DFT results

Compound, Method, Interface energy [J/m2]
AlSb(001)/Ba interface, r2SCAN, -2.53
Si(001)/IrGe interface, r2SCAN, -0.134
ZnS(001)/Zn interface, r2SCAN, 0.732
Zr5Si3 on CdSe(0001), r2SCAN, -0.778
BeTe(110)/HfSi₂ interface, r2SCAN, 0.830
CdTe(110)/WSi₂ interface, r2SCAN, 2.35
ZnS(110)/Ca interface, r2SCAN, -5.70
Si(001)/CoSi interface, r2SCAN, 1.53
CdSe(000-1)/Bi interface, r2SCAN, 0.498
Ti5Ge3 on CdSe(10-10), r2SCAN, 0.254
C49-TiSi2 on In2AsP(110), r2SCAN, 0.433
SiGe(110)/Na interface, r2SCAN, 0.270